{"compound": "trigonal Al13ScN14", "space_group": "P3, no. 143", "method": "DFT-r2SCAN", "bulk modulus [GPa]": 204}
{"compound": "D019 InTi3", "system": "(0001) facet", "method": "DFT-r2SCAN", "work function [eV]": 4.28}